B3LYP-D4/C-PCM gives the third transition state in the aqueous cleavage of the B-O bond of B(OH)2-OSi(OH)3 (a cluster model of borosilicate glass) by water (6 further explicit waters, in pure water, associative path; at this point: H transfer) a B–O distance to the leaving group of 1.564 Å and a magnitude of the imaginary vibrational frequency of 472 cm⁻¹.
optB88-vdW on rev-vdW-DF2 geometries gives an ordered monolayer of the sulfonic acid C18H38O3S (R-SO3H → RSO3* + ½ H2, R = octadecyl) on bare (111)-oriented gold surface (grafting density 3.43 molecules/nm², 1 per simulation cell) (remark: not checked against measurements; noisy by about 0.05 eV; without the herringbone reconstruction) a work function Φ of the uncoated substrate of 5.46 eV.
r2SCAN+rVV10 on rev-vdW-DF2 geometries gives an ordered monolayer of the carboxylic acid C12H25NO2 (R-COOH → RCOO* + H*, R = 11-aminoundecyl, H* on a surface anion) on bare GaN(10-10) (remark: this kind of calculation missed its lab check) a surface density that minimises the energy per adsorbed molecule (2.43, 3.04 and 4.06 compared) of 3.04 molecules/nm².
r²SCAN predicts that an O atom (bonded to 1 In and 2 Ga; 3.02 Å from the defect) at an O vacancy (charge 0; the missing O was bonded to 1 In and 3 Ga; nearest metals Ga at 1.6 Å, Ga at 1.7 Å, Ga at 2.3 Å, In at 2.7 Å and Ga at 3.2 Å) in amorphous In-Ga-O with In:Ga = 1:2 (remark: not checked against measurements; a learned potential made the glass; with the core hole its sign may differ) has an initial-state O 1s core-level shift (CLS) from the mean O binding energy in the defect-free film of -0.21 eV and an initial-state O 1s core-level binding energy shift relative to the same atom in the defect-free structure of -0.27 eV.
LAK on r2SCAN geometries predicts that an O atom (bonded to 4 In; 2.76 Å from the defect) at an O vacancy (charge 0; the missing O was bonded to 3 In; nearest metals In at 1.5 Å, In at 2.3 Å, In at 2.8 Å, In at 3.8 Å and In at 3.9 Å) in amorphous indium gallium zinc oxide with an atomic ratio of In:Ga:Zn = 4:1:1 (remark: such values missed their lab check; a learned potential made the glass; includes a lasting rearrangement of the glass; the sign means little, as η is near 1) has an oxygen-17 quadrupolar coupling C_Q of -1.97 MHz.
GGA-PBEsol predicts that the band of the Si-H stretch of SiH3 bonded to O (the 2nd highest in wavenumber of 3 such; one mode per cell) at the reacting site after the step O-H* + SiH3(NiPr2) → O-SiH3* + HNiPr2 on OH-terminated amorphous InGaZnO4 (6.9 OH nm⁻²) (cell covering 1.2 square nanometres) (remark: such values missed their lab check in r2SCAN+rVV10; one small patch, and a learned potential made the glass; the product may have lower forms) has a harmonic normal-mode frequency of 2115 cm⁻¹.
HSE06 on r2SCAN geometries gives an O atom (bonded to 2 In and 2 Zn; 3.70 Å from the defect) at an O vacancy holding one H (charge -1; as H on metal; the missing O was bonded to 3 In; nearest metals In at 1.7 Å, In at 2.3 Å, In at 2.5 Å, In at 3.0 Å and In at 3.0 Å) in amorphous In-Zn-O with In:Zn = 2:1 (remark: such values missed their lab check; a learned potential made the glass; the structure isn't a minimum in HSE06; it may ionize in a larger cell; metals trap two of the electrons, and in HSE06 such forms are almost never as stable as charge +1) an oxygen-17 quadrupolar coupling C_Q of 2.23 MHz.
DD-r2SCAN predicts that substitutional Cr on the Al site (Cr(Al)) in wurtzite aluminium nitride (P6_3mc) (N↑ − N↓ equivalent to 1 μB at q = +2 and 2 μB at q = +1) (remark: such values missed their lab check) has a vertical photoluminescence energy for electron capture at charge +2 of 5.52 eV and a vertical optical transition energy for hole ionization at q = +2 of 1.12 eV.
r²SCAN gives an O atom (bonded to 1 In and 3 Zn; 2.44 Å from the defect) at an O vacancy with one H 2.2 Å away (charge -1; as H on metal; the missing O was bonded to 4 Zn; the metals nearest to the vacant site are Zn at 1.6 Å, Zn at 1.6 Å, Zn at 1.9 Å, Zn at 2.3 Å and Zn at 3.4 Å) in amorphous In-Zn-O with In:Zn = 1:5 (remark: such values missed their lab check; a learned potential made the glass; it may ionize in a larger cell; metals trap two of the electrons, and in HSE06 such forms are almost never as stable as charge +1) an oxygen-17 quadrupolar coupling C_Q of 2.77 MHz and an electric-field-gradient (EFG) asymmetry η of 0.38.
PBEsol on r2SCAN+rVV10 geometries predicts that a freestanding anatase (I41/amd) TiO2 (101) slab with 4 cation layers (2×1 lateral cell, per face 1 × 3 O taken out and 1 × 2 N put in their place, per 39 Å² cell) (remark: not checked against measurements) has a surface energy γ (mean of both faces, relative to the crystal and free NH3 and H2O at 0 K) of 2.50 J m⁻², an energy of the substituted film plus released H2O minus that of the bare film plus consumed NH3, per 3 O replaced by 2 N of 4.617 eV and an absolute vacuum-level difference between the two surfaces of 0.00 eV.
PBEsol on rescaled r2SCAN geometries predicts that S at a vacancy trap on the Ti sublattice of titanium trialuminide (I4/mmm) (remark: not checked against measurements) has a log₁₀(N_vac/N_host) for a trapped S fraction of 0.5 at T = 100 °C of -36.5, a log₁₀(N_vac/N_host) for a trapped S fraction of 0.5 at T = 400 °C of -20.9 and a log₁₀(N_vac/N_host) for a trapped S fraction of 0.5 at T = 800 °C of -13.7.
HSE gives a Ti–vacancy defect pair (Ti(Mg)–V(O)) in magnesium monoxide (Fm-3m) (spin-3/2 center with net charge -1 and nearly C4v symmetry) a sum of Mg atomic spin populations of 0.45 electrons, a sum of O atomic spin populations of 0.37 electrons and a sum of Ti atomic spin populations of 2.18 electrons.
r²SCAN gives an Al–Hf defect pair (Al(In)–Hf(In)) in cubic indium sesquioxide (q = +1, In sites with In–O = 2.18 Å (×6) and In–O = 2.13–2.23 Å (×6), respectively) (remark: such values missed their lab check) an initial-state ΔEB(O 1s), defective minus perfect crystal, for a single atom 3.0 Å from the defect centre (lower signed value of 2 site types there) of 0.10 eV, an initial-state O 1s core-level binding energy shift relative to the pristine crystal for an atom 3.0 Å from the defect center (higher value of 2 inequivalent site types at that distance) of 0.39 eV, an initial-state O 1s BE shift vs. pristine bulk (one atom, 3.6 Å from defect center) of 0.42 eV, an initial-state O 1s BE shift vs. the perfect crystal (avg. of 2 atoms, 3.7 Å from defect center) of 0.43 eV, an initial-state ΔEB(O 1s), defective minus perfect crystal, for a single atom 3.8 Å from the defect centre (lower signed value of 2 site types there) of 0.03 eV and an initial-state O 1s core-level binding energy shift relative to the pristine crystal for an atom 3.8 Å from the defect center (higher value of 2 inequivalent site types at that distance) of 0.35 eV.
r2SCAN-D4/SMD//B3LYP-D4 gives the aqueous cleavage of the Si-B bond of SiH2(OH)-BH3⁻ (a cluster model of boron-doped silicon) by F⁻ with NH4⁺ (direct reaction with 1 M pre-associated etchant without forming an adduct, 3 extra explicit solvent waters) (remark: this method missed its lab check; the change with temperature is unreliable) a log10 of the per-bond transition state theory rate in s⁻¹ at 80 °C with 1 M preformed etchant complex of -4.7.
rev-vdW-DF2 gives the reaction Rh(MeCp)(chd)* → Rh(cyclo[C(CH2)CHCHCHCH])(chd)* + H* on Rh(211) precovered with 1.7 (MeCp) per nm² (1.78 nm² cell, chd: 1,3-cyclohexadiene) (remark: this method missed its lab check on clean surfaces' barriers; an adsorbed state may be short-lived; the layer has a lower arrangement that the search missed) an intrinsic activation energy of the surface step, from the adsorbed reactant of 0.63 eV.
HSE06 (partly with r2SCAN force constants) + T-matrix and Boltzmann transport predicts that substitutional Fe on the C site (Fe(C)) in 4H-carborundum (4H, k-site C, charge state +1, 1 unpaired spin, Fe displaced off the site, resembling an interstitial next to a vacancy, free-carrier scattering excluded, 1e20 cm^-3) (remark: the same calculation in r2SCAN missed its lab check on dopants that give free carriers; the defect's scattering is probably a little low; leaves out scattering by the defect's spin or reorientation; from a small supercell, whose images affect the defect strongly) has an average defect scattering rate of 2 THz phonons from the force-constant difference alone of 0.44 ns⁻¹, an average defect scattering rate of 3 THz phonons from the force-constant difference alone of 2.7 ns⁻¹, an average defect scattering rate of 4 THz phonons from the force-constant difference alone of 12 ns⁻¹, an average defect scattering rate of 6 THz phonons from the force-constant difference alone of 230 ns⁻¹, an average defect scattering rate of 8 THz phonons from the force-constant difference alone of 170 ns⁻¹ and an average defect scattering rate of 12 THz phonons from the force-constant difference alone of 150 ns⁻¹.
DD-PBE0 on HSE06 geometries predicts that a Bi–Si defect pair (Bi(Si)–Si(i)) in diamond cubic elemental silicon (Fd-3m) (q = 0, S = 1/2, approximate Cs symmetry) has a sum of Bi atomic spin populations of 0.35 electrons and a sum of Si atomic spin populations of 0.65 electrons.
LC-ωPBE-D3(BJ)/SMD//B3LYP-D4 gives the Si–Cl bond-breaking reaction in water between HF and the Si(SiH3)3–Cl cluster model of halogen-etched Si (explicit solvation by 2 further H2O, 1 mol dm⁻³ etchant, by an associative mechanism) (remark: this method missed its lab check) a free energy of the pre-reaction complex with respect to the isolated reactants at 25 °C of 32.9 kJ mol⁻¹, a free energy of TS1 (Si–F formation with H transfer) relative to the isolated reactants at 25 °C of 37.5 kJ mol⁻¹, a free energy of the adduct intermediate relative to the isolated reactants at 25 °C of 34.0 kJ mol⁻¹, a Gibbs energy of the Si–Cl cleavage/H-transfer transition state TS2 at 25 °C relative to the reactants at infinite separation of 69.6 kJ mol⁻¹ and a relative free energy of the product complex (PC) at 25 °C, with the sum of the isolated reactants set to zero of 17.7 kJ mol⁻¹.
r²SCAN predicts that an Y–vacancy defect pair (Y(Hf)–V(O)) in m-hafnium dioxide (at the O site with 3 Hf neighbors (average distance 2.08 Å), spin moment 0 μB in the -1 charge state and 1 μB in the -2 charge state) (remark: the pair isn't bound at some charges; one charge would lose its carrier to a band; such barriers missed their lab check, and real ones can be far lower) has a classical thermal barrier for electron capture from the 1D configuration-coordinate model, starting charge state -1 of 0.25 eV.
r2SCAN ΔSCF on r2SCAN+rVV10 geometries predicts that a C atom (bonded to 3 H and N; C-N 1.48 Å; one of 7 alike) of intact adsorbed Hf(NMe2)4 on amorphous Si3N4 slab terminated by NH2 (4.3 nm⁻²) and NH (4.3 nm⁻²) (adsorbed at a surface density of 0.86 × 10¹⁴ per cm²) (remark: not checked against measurements; one small patch, and a learned potential made the glass; the surface is metastable, as it has a lower form; a bond of the surface opens) has a core-level C 1s binding-energy shift relative to C bonded to 3 H and N in gaseous Hf(NMe2)4, a mean over 8 such atoms of -1.05 eV, an initial-state contribution to the C 1s core-level binding-energy shift relative to C bonded to 3 H and N in gaseous Hf(NMe2)4, averaged over 8 such atoms of 0.14 eV and a final-state effect on the carbon 1s binding-energy shift relative to carbon bonded to 3 H and N in gas-phase Hf(NMe2)4, averaged over 8 such sites of -1.19 eV.
r2SCAN+rVV10 gives the reaction O-Fe(iPr-amd)* + H2O → O-Fe(OH)* + HiPr-amd (co-reactant's ligand exchange; following O-H* + Fe(iPr-amd)2 → O-Fe(iPr-amd)* + HiPr-amd; the grafted Fe is bonded to one O and one OH of the surface; iPr-amd = N,N'-diisopropylacetamidinato) on alpha-cristobalite SiO2 (101) surface, single silanol coverage 4.9 /nm² (cell cross-section 1.63 nm² parallel to the surface) a bond distance of the new Fe-O bond in the product state of 1.79 Å.
RPBE on r2SCAN geometries gives an interstitial Os atom (Os(i)) in tantalum disilicide (P6_222) (remark: not checked against measurements) a dissolution energy of Os, referenced to bulk Os of 3.19 eV.
transition-state theory on r2SCAN+rVV10 predicts that the etch step (*C)2(*CF)CF + F(g) → (*C)(*CF)CF2 + *C• (F• breaking the C-C back bond) on diamond(100)-(2×1):F, one F on each dimer atom (simulation cell with a 1.01 nm² cross-section parallel to the surface) (remark: this method missed its lab check on barriers; semilocal DFT tends to lower or remove radicals' barriers) has a log10 of the rate per vacant site in s⁻¹ for barrier crossing from the gas phase, 1 Torr and 25 °C of -39.7, a log10 of the rate per vacant site in s⁻¹ for barrier crossing from the gas phase, 1 Torr and 250 °C of -21.2, a log10 of the rate per vacant site in s⁻¹ for barrier crossing from the gas phase, 1 Torr and 600 °C of -11.2 and a log10 of the rate coefficient in s⁻¹ for crossing the activation barrier from the adsorbed state, 25 °C of -33.6.
r2SCAN+rVV10 gives polar orthorhombic (Pca21) Hf0.5Zr0.5O2 with Zn on 3.12% of the cation sites and compensating vacancies on 1.56% of the O sites (Zr16Hf15ZnO63 SQS (one configuration), (111) film strained biaxially by +2%, collective polarization reversal with role reversal of polar and spacer layers) a mean anion travel with respect to the cation sublattice of 0.499 Å and an anion effective charge Z_eff averaged over its displacement of -1.95 e.
PBEsol + defect scattering theory predicts that C at a vacancy of Pt near Pt on Si's site in platinum monosilicide (Pnma) (remark: not checked against measurements; the crystal distorts easily, so it may depend on the cell; may depend on the cell's size) has a Δρ0,avg/c in the dilute limit of 63.3 μΩ cm per at.%, a Δρ0,a/c in the dilute limit of 53.4 μΩ cm per at.%, a dilute-limit defect resistivity per at.% for current along b of 53.9 μΩ cm per at.% and an out-of-plane (c-axis) residual resistivity per at.%, dilute limit of 82.6 μΩ cm per at.%.
harmonic transition-state theory on rev-vdW-DF2 predicts that the reaction Ir(CH2CHCH2)(CO)2* → Ir(CH2CHCH2)(CO)* + CO* on Ir(100) (remark: this method missed its lab check on barriers) has a log10 k_fwd (s⁻¹) at 200 °C of 12.1, a log10 k_fwd (s⁻¹) at 300 °C of 12.3, a log10 k_fwd (s⁻¹) at 400 °C of 12.3 and a log10 of the backward rate constant in site⁻¹ s⁻¹ at 300 °C and unit coverages of 7.5.
HSE predicts that a vacancy–vacancy defect pair (V(Se)–V(Zn)) in sphalerite zinc monoselenide (lowest formation energy configuration for each q) (remark: not checked against measurements) has a thermodynamic transition level ε(+1/0) relative to the valence band maximum at a hydrostatic volumetric strain of -1.5% of 0.064 eV, a thermodynamic transition level ε(+1/0) relative to the valence band maximum at a hydrostatic volumetric strain of +1.5% of 0.125 eV, a thermodynamic transition level +1/0 above the valence band edge for +2% biaxial strain on (001), in the most stable defect orientation of 0.073 eV, an ε(+1/0) − E_VBM for the lowest-energy orientation under [110] uniaxial stress at -1% strain of 0.054 eV and an ε(+1/0) − E_VBM for the lowest-energy orientation under [110] uniaxial stress at +1% strain of 0.092 eV.
ωB97M-V//ωB97X-D3(BJ) predicts that the gas-phase ion-pair formation e⁻ + Te(NHMe)(NEtMe) → Te(NEtMe)⁻ + NHMe⁺ (rearranged) + e⁻ (remark: not checked against measurements) has a thermochemical threshold Eth(0 K) of 6.27 eV.
RPBE//rev-vdW-DF2 predicts that the reaction dmap* → CH3N(CH3)CH2C(CH3)O* + H* on Al-terminated Ni2Al3(10-11) (dmap: 1-dimethylamino-2-propoxide) (remark: not checked against measurements) has an energy of reaction with all species adsorbed separately of 0.05 eV.
GGA-PBEsol gives randomly distributed Mo_W substitutional defects in tungsten monocarbide (P-6m2) (11.8 defects per 100 lattice sites, i.e. 24% of the W sublattice) a N(EF) of 0.17 states/(eV atom).
r2SCAN molecular dynamics gives the recoil ejection of SO2 from the surface of monolayer MoS2 decorated with O at 11.5 per nm² (single trajectory, recoil energy 2.747 eV, whole SO2 group kicked along the outward surface normal, 2 S–O bonds to the surface, group's S atom 3.55 Å below the topmost atom, 1.40 nm² cell, 0 K) (remark: may be off, as the trajectory didn't conserve energy well) a change in potential energy ΔU at t = 377.03 fs of 1.99 eV.
PBEsol on rescaled r2SCAN geometries gives a free-standing [2-1-10] NW (diameter 0.56 nm) of Al3Cu2 (P-3m1) (7-atom Al4Cu3 repeat unit) a N(EF) of 0.287 states/(eV atom).